## GeOSe (space group P21/c), electrons
r2SCAN+SOC results
largest ratio of power factor to scattering time at 300 K: 5.7 ×10¹⁰ W/(m K² s)
largest ratio of power factor to scattering time at 600 K: 16 ×10¹⁰ W/(m K² s)
largest ratio of power factor to scattering time at 900 K: 29 ×10¹⁰ W/(m K² s)

## SSr₃Te₂ (space group I4/mmm)
r2SCAN+rVV10 results
F_vib including zero-point energy at 50 K: 20 meV atom⁻¹
F_vib including zero-point energy at 100 K: 14 meV atom⁻¹
F_vib including zero-point energy at 200 K: -13 meV atom⁻¹
F_vib including zero-point energy at 298 K: -52 meV atom⁻¹
F_vib including zero-point energy at 600 K: -215 meV atom⁻¹
F_vib including zero-point energy at 1000 K: -491 meV atom⁻¹